First-principles data

SrCaS2 (R-3m); PBEsol+D3; volume 24.1 Å³/atom
TiGa2Al intermetallic (I4/mmm); PET-OMat-S (machine-learned potential); volume 15.7 Å³/atom
BaAu3Ge (barium gold germanide) (I4mm); GGA-PBEsol; volume 22.7 Å³/atom
InGaSTe2 (Cc), biaxial ε∥ = -1%, (001) plane; DFT-LDA; volume 29.0 Å³/atom
TaMo4 intermetallic (I4/mmm); r2SCAN+SOC; volume 16.1 Å³/atom
MnNiPdS6 (manganese nickel palladium sulfide) (P312); r2SCAN+rVV10 (remark: not the ground state); volume 17.8 Å³/atom
Hf2TiN2 (hafnium titanium nitride) (R-3m); PET-MAD-S 1.6 (machine-learned potential); volume 12.9 Å³/atom
NbRhCu4 intermetallic (F-43m), under an applied pressure of 6 GPa; GGA-PBEsol; volume 12.2 Å³/atom
Ca2TiO4 (calcium titanium oxide) (Pbam); vdW-DF3-opt1; volume 11.9 Å³/atom
Na2PtI2Br4 (P-1); rVV10; volume 30.4 Å³/atom
La3Y3InGa2Ge3 (C2), +1.5% biaxial strain in the (001) plane; HSE; volume 26.8 Å³/atom
AuAg4 (Immm); SCAN+rVV10; volume 16.8 Å³/atom